Computed values

According to r²SCAN, AlBeB [F-43m] has an energy of formation of -0.1 eV/atom.